DFT results

Formula & Symmetry & Functional & Result \\
\hline
orthorhombic LaScO3 & Pnma & GW (G0W0 from r2SCAN) & quasiparticle weight at valence top 0.77; quasiparticle weight at conduction bottom 0.80 \\
ScBaLiS3 & Cmcm, #63 & HSE06 hybrid DFT & calculated band gap 2.41 eV \\
ordered Hf0.5Zr0.5O2 & I4_1md, #109 & r2SCAN meta-GGA & shear modulus 67.3 GPa; Young's modulus 181 GPa; Poisson ratio 0.35; density 8.25 g/cm³; hydrostatic bulk modulus 188 GPa; universal anisotropy index 5.7 \\
Cu3TeS & P2_1/m, #11 & r2SCAN+rVV10 & width of hyperbolic range 0.28 eV; mean interband ε2 from 800 to 2500 nm 12 \\
Sr3SnBr4F4 & P4mm & r2SCAN meta-GGA & volume 21.9 Å³ per atom \\
V2FeRh & Pmma & r2SCAN meta-GGA & plasma frequency 2.75 eV; rms Fermi velocity 2.16 ×10⁵ m/s; resistivity times mean free path 15.6 ×10⁻¹⁶ Ω m²; lowest plasma frequency 1.03 eV; highest plasma frequency 3.43 eV; resistivity times mean free path along best axis 10.3 ×10⁻¹⁶ Ω m² \\
RuSiP3O11 & R-3c, #167 & r2SCAN meta-GGA & electron density of states mass 15 m_e; effective density of conduction states at 300 K 1.4e+21 per cm³; distance to the next conduction band of its spin 0.00 eV; hole mass 11 m_e; hole density of states mass 9.8 m_e; effective density of valence states at 300 K 7.7e+20 per cm³ \\
Zn8NbHf3 & P3m1, #156 & r2SCAN meta-GGA & states at the Fermi level 0.45 per eV per atom \\
Zr3TiBi4 & Pmmn & r2SCAN+rVV10 & states at Fermi level with spin-orbit coupling 0.58 per eV per atom \\
V12RhSn3 & Pmmm & r2SCAN meta-GGA & largest spin moment within a sphere 1.23 μB \\
MoSb2 & Cmc2_1, #36 & r2SCAN meta-GGA & volume 21.8 Å³ per atom \\
Ga3Zn3CuPd2 & P-62m, #189 & r2SCAN meta-GGA & quadrupole coupling size (Cu) 9.38 MHz; highest NQR line (Cu) 4.69 MHz; field gradient Vzz (Zn) 3.05 ×10²¹ V/m²; field gradient's asymmetry (Zn) 0.54; quadrupole coupling size (Zn) 9.01 MHz; highest NQR line (Zn) 2.57 MHz \\
Sc3RhSi3 & C2/m & r2SCAN meta-GGA & absorption of a small sphere in water (400 to 700 nm) 14 μm²/μm³; absorption of a small sphere in water (700 to 1350 nm) 7.1 μm²/μm³ \\
ordered CaNi2Ge0.5Si1.5 & P-4m2, #115 & r2SCAN meta-GGA & states at the Fermi level 0.48 per eV per atom \\
FeCrF5 & P-1 & r2SCAN+U & electrons per atom (filled shells, Fe 3d) 6.1; band centre from the valence band top (filled shells, Fe 3d) -3.16 eV; electrons per atom (filled shells, Cr 3d) 3.8; band centre from the valence band top (filled shells, Cr 3d) -3.21 eV; electrons per atom (filled shells, F 2p) 5.7; band centre from the valence band top (filled shells, F 2p) -4.96 eV \\
UFeTlSe3 & Cmcm, #63 & r2SCAN+rVV10 & net moment 0.17 μB per atom \\